When Pd4Pt4Al (I4/mmm) is calculated with DFT (r2SCAN), the spectral width of the hyperbolic regime is 0.00 eV and the ⟨ε2^inter⟩ (800–2500 nm) is 57.
When SrPt2Ga2 (I4/mmm) is calculated with DFT (r2SCAN), the spectral width of the hyperbolic regime is 0.00 eV and the ⟨ε2^inter⟩ (800–2500 nm) is 28.
When LiMnTeO6 (P312) is calculated with DFT (r2SCAN), the spectral width of the hyperbolic regime is 0.00 eV and the ⟨ε2^inter⟩ (800–2500 nm) is 4.0.
We ran DFT (r2SCAN) on Y4Ir3Ge (Pmm2) and found that its spectral width of the hyperbolic regime is 0.00 eV and its ⟨ε2^inter⟩ (800–2500 nm) is 41.
When Y3Pt4Ga2 (C2/m) is calculated with DFT (r2SCAN), the spectral width of the hyperbolic regime is 0.00 eV and the ⟨ε2^inter⟩ (800–2500 nm) is 40.
When Ca2Pt3AuGe4 (P-4m2) is calculated with DFT (r2SCAN), the spectral width of the hyperbolic regime is 0.00 eV and the ⟨ε2^inter⟩ (800–2500 nm) is 39.
We ran DFT (r2SCAN) on MgCoNi (Imma) and found that its spectral width of the hyperbolic regime is 0.00 eV and its ⟨ε2^inter⟩ (800–2500 nm) is 41.
We ran DFT (r2SCAN) on Ti4ZnSbN2 (P-6m2) and found that its spectral width of the hyperbolic regime is 0.00 eV and its ⟨ε2^inter⟩ (800–2500 nm) is 44.
When Y5As4S (Immm) is calculated with DFT (r2SCAN), the spectral width of the hyperbolic regime is 0.00 eV and the ⟨ε2^inter⟩ (800–2500 nm) is 0.71.
We ran r²SCAN+rVV10 on SnBiSb (P3m1) and found that its spectral width of the hyperbolic regime is 0.00 eV and its ⟨ε2^inter⟩ (800–2500 nm) is 56.
When Mg3Ag2In (P4/mmm) is calculated with DFT (r2SCAN), the spectral width of the hyperbolic regime is 0.00 eV and the ⟨ε2^inter⟩ (800–2500 nm) is 45.
We ran DFT (r2SCAN) on YMg3Ga2 (Immm) and found that its spectral width of the hyperbolic regime is 0.00 eV and its ⟨ε2^inter⟩ (800–2500 nm) is 38.